SiBrCl₃(ads) → SiCl₃(ads) + Br(ads) on Si-terminated Mo₅Si₃(110) by RPBE//rev-vdW-DF2 (remark: DFT didn't follow the whole path; the reactant is unbound in this method, so this means little) -> ETS − EIS, with the adsorbed reactant as initial state 0.77 eV
the aqueous equilibrium [RuF(OH)3(H2O)2] + HF ⇌ [RuF2(OH)2(H2O)2] + H2O by ωB97M-V/SMD//B3LYP-D4 with no outer waters (remark: not checked against measurements, and ωB97M-V/SMD's mean absolute error on binding constants is 8.1 log units) -> log_10 K (25 °C) 4.3, standard Gibbs energy of reaction (ΔrG°) at 25 °C -24.5 kJ/mol
Zn-doped Σ3 (112)[11̄0] symmetric tilt grain boundary of fcc Cu, substituting for Cu, 1.6 solute atoms per nm² by r2SCAN meta-GGA -> shortest zinc-copper distance 2.52 Å, net atomic charge of the Zn solute from Bader analysis 0.26 e, dilation normal to the GB plane relative to the clean GB 0.03 Å
4H-SiC(0001), with one OH on each top Si atom, ordered monolayer of the silanetriol C18H40O3Si (O-H* + R-Si(OH)3 → O-Si(OH)2R* + H2O, R = octadecyl), 4.88 molecules per nm², 2 per cell by r2SCAN+rVV10 on rev-vdW-DF2 geometries (remark: this kind of calculation missed its lab check; on the hexagonally stacked one of this polytype's two terraces; such changes were mostly too negative; the silanes aren't cross-linked) -> vacuum level shift ΔE_vac on coating, excluding band bending 0.91 eV
non-crystalline In–Ga–Zn oxide with [In]:[Ga]:[Zn] = 2:3:1, H atom (neighbours Ga at 1.68 Å (which has 4 O), In at 1.97 Å (5 O); nearest O at 2.51 and 2.56 Å) at an O vacancy holding two H (charge +2; as one H on metal and a hydroxyl; the missing O was bonded to 1 In and 2 Ga; nearest metals Ga at 2.0 Å, In at 2.0 Å, Ga at 2.5 Å, Zn at 3.5 Å and Ga at 3.5 Å) by r2SCAN meta-GGA (remark: such values missed their lab check, which had only other elements; a learned potential made the glass) -> quadrupolar coupling C_Q(²H) 0.064 MHz, asymmetry ηQ of the quadrupole coupling tensor 0.26
intermediate formed en route to RuH(BH₂O)F₄ in the gas-phase addition reaction between RuOF₄ and BH₃, singlet, with both the old and the new bonds by ωB97X-D3(BJ) (remark: spin-contaminated) -> distance between the B and H atoms whose bond is broken in the reaction 1.62 Å, MBO(B–H) for the bond broken during the reaction 0.25, Ru–H distance (bond formed in the reaction) 1.64 Å, Mayer bond order for the ruthenium–hydrogen bond established in the course of the reaction 0.65, B–O distance (bond formed in the reaction) 1.42 Å, Mayer bond order for the boron–oxygen bond established in the course of the reaction 0.91
amorphous form of InGaZnO₄, In atom (with a share of the trapped electrons; neighbours O at 2.17, 2.28 and 2.34 Å; nearest metal In at 2.97 Å; 3.02 Å from the defect) at interstitial H (charge -1; as a hydroxyl; nearest metals Ga at 2.5 Å, Ga at 2.5 Å, Ga at 2.8 Å, Ga at 2.9 Å and In at 3.0 Å) by r2SCAN meta-GGA (remark: not checked against measurements; a learned potential made the glass; metals trap two of the electrons, and in HSE06 such forms are almost never as stable as charge +1; includes a lasting rearrangement of the glass; without the cell's charged background, about 0.2 eV higher per unit of positive charge; with the core hole its sign may differ) -> initial-state contribution to the In 1s binding energy shift from the average over In atoms in the defect-free film 0.52 eV, initial-state indium 1s core-electron binding energy minus that of the same atom without the defect 0.29 eV
SiH(GeH₃)₂-SiH₃ + H₂O₂ reaction in water (Si-Si bond oxidation, SiGe cluster model), 3 further explicit waters, etchant at 1 mol/L, one-step oxidation by r2SCAN-D4/SMD//B3LYP-D4 (remark: this method missed its lab check; the change with temperature is unreliable) -> log10 k (Eyring, per bond, k in s⁻¹, 80 °C, 1 M etchant) -2.0
NiAl (Pm-3m), in biaxial tension in (110), equal strains in the plane, free along its normal by r2SCAN meta-GGA -> in-plane Cauchy stress (σ1 + σ2)/2 under 12% biaxial strain 20.6 GPa, in-plane Cauchy stress (σ1 + σ2)/2 under 13% biaxial strain 20.5 GPa, in-plane Cauchy stress (σ1 + σ2)/2 under 14% biaxial strain 19.8 GPa
gas-phase reaction WOF4 + H2 → W(O)HF3 + HF by ωB97M(2)//PBE0-D3(BJ) (remark: not checked against measurements) -> enthalpy of activation at 298 K (one step, relative to separated reactants) 160.5 kJ/mol
amorphous In-Zn mixed oxide with a molar In-to-Zn ratio of 1:1, O atom (bonded to 1 In and 3 Zn; 3.22 Å from the defect) at an O vacancy holding two H (charge +2; as one H on metal and a hydroxyl; the missing O was bonded to 4 In; nearest metals In at 1.9 Å, In at 2.2 Å, In at 2.3 Å, In at 2.3 Å and Zn at 3.5 Å) by LAK on r2SCAN geometries (remark: such values missed their lab check; a learned potential made the glass) -> ¹⁷O quadrupolar coupling constant C_Q 2.04 MHz
the aqueous cleavage of the Si-O bond of SiF3-OSi(OSiH3)3 (a cluster model of SiO2) by HF2⁻, 3 further explicit waters, etchant at 1 mol/L, an alternative to the lowest path found, associative path by LC-ωPBE-D3(BJ)/SMD//B3LYP-D4 (remark: this method missed its lab check; rough, as a constrained structure stands in for a saddle) -> effective activation Gibbs energy at 25 °C (maximum rise above the lowest preceding minimum, reactants included) 40.1 kJ/mol
gas-phase reaction Ni(CO)3(PEt3) → Ni(CO)2(PEt3) + CO by r2SCAN-D4//PBE0-D3(BJ) (remark: this method missed its lab check) -> reaction enthalpy for bond cleavage at 298 K 159.4 kJ/mol
SiH3F adsorbed on Mo(321) by detailed balance with unit sticking on RPBE//rev-vdW-DF2 (remark: the same calculation in rev-vdW-DF2 missed its lab check on binding energies; some starts fell apart, so it may be short-lived) -> desorption rate constant at 200 °C, log10(k/s⁻¹) -1.8, desorption rate constant at 300 °C, log10(k/s⁻¹) 1.4, desorption rate constant at 400 °C, log10(k/s⁻¹) 3.6
Co(0001) with 1.2 I/nm² on the terrace, etch step *CoI + *I → CoI2(g) (the Co is an adatom, and takes I from the terrace), 0.84 nm² cell by r2SCAN+rVV10 (remark: not checked against measurements) -> Ea 0.07 eV, Ea,rev (from the adsorbed products) 0.05 eV
the gas-phase dissociative electron attachment e⁻ + InF3(py) → InF3⁻ + pyridine, py: pyridine by B2GP-PLYP-D3(BJ)//ωB97X-D3(BJ) (remark: not checked against measurements) -> 0 K thermochemical threshold energy -0.82 eV
the gas-phase dissociation Si(OMe)3(OiPr)⁺ → Si(OMe)3 + OiPr⁺ (rearranged) by ωB97M-V//ωB97X-D3(BJ) (remark: not checked against measurements) -> ΔE_diss(0 K) 1.73 eV
non-crystalline In–Ga–Zn oxide with [In]:[Ga]:[Zn] = 2:1:1, O atom (bonded to 2 Ga and 1 Zn at 1.83 to 2.03 Å), defect-free, quenched sample 7 by r2SCAN with semicore states (remark: such values missed their lab check; a learned potential made the glass) -> ¹⁷O quadrupolar coupling constant C_Q -4.20 MHz
amorphous SiO₂ with 4.1 OH/nm², reaction O-H* + Hf(NEtMe)4 → O-Hf(NEtMe)3* + HNEtMe (Hf(NEtMe)4 = tetrakis(ethylmethylamido)hafnium) at a full inhibitor layer of (dimethylamino)trimethylsilane (bound by SiMe3(NMe2) + H* → SiC3H9* + C2H7N; 2.8 per nm²), 1.45 nm² cell, gas at 10 Pa by transition-state theory on rev-vdW-DF2//r2SCAN+rVV10 (remark: not checked against measurements; an unconfirmed saddle; one patch of a glass that a learned potential made; the slab has a lower form; with estimated vibrations) -> activation energy for reaction out of the adsorbed state from the Arrhenius equation at 250 °C 1.99 eV, log10 of the first-order rate constant for reaction of the adsorbed species, in s⁻¹, at 250 °C -10.4, base-10 logarithm of the reverse rate coefficient in s⁻¹ at 250 °C 8.2, log10 of the reaction probability per impingement at T = 250 °C -26.0
bare W(110), surface W atom (bonded to 10 W, and to 2 C of the adsorbate; 0.1 Å above the adsorbate-free surface's top heavy atom; one of 3 alike) beside intact adsorbed thiophene, coverage 0.88 per nm² by PBEsol ΔSCF on r2SCAN+rVV10 geometries (remark: its lab check passed, but had no case like this; at best metastable, as a reacted form is lower) -> EB(W 4f7/2) (EF = 0, calibrated to one experimental line) 31.22 eV, XPS chemical shift of W 4f7/2 from the substrate component -0.17 eV
the gas-phase dissociative ionization e⁻ + BBr → B + Br⁺ + 2 e⁻ by B2GP-PLYP-D3(BJ)//ωB97X-D3(BJ) (remark: not checked against measurements) -> 0 K thermochemical threshold energy 15.94 eV
Ta(NH₂)I₂* dissociation to Ta(NH₂)I* + I* over ε-TaN(101̄1) with N termination by harmonic transition-state theory on optB88-vdW//rev-vdW-DF2 (remark: the same calculation in rev-vdW-DF2 missed its lab check on barriers) -> base-10 logarithm of the forward reaction rate constant in s⁻¹ at 200 °C 10.3, base-10 logarithm of the forward reaction rate constant in s⁻¹ at 300 °C 10.6, base-10 logarithm of the forward reaction rate constant in s⁻¹ at 400 °C 10.8, log10 of the backward rate constant in site⁻¹ s⁻¹ at 300 °C and unit coverages 6.5
H-passivated Si(111) surface with one H per top-layer Si, ordered monolayer of the alkyne C20H38 (Si-H* + R-C≡CH → Si-CH=CHR*, R = octadecyl), 3.91 molecules per nm², 2 per cell by optB88-vdW on rev-vdW-DF2 geometries (remark: this kind of calculation missed its lab check; such changes were mostly too negative) -> vacuum level shift ΔE_vac on coating, excluding band bending -0.98 eV
gas-phase electron-impact dissociative ionization e + SiH(SiH₃)₂ → SiH₃SiH⁺ + SiH₃ + 2e by B2GP-PLYP-D3(BJ)//ωB97X-D3(BJ) (remark: not checked against measurements) -> 0 K thermochemical threshold energy 10.74 eV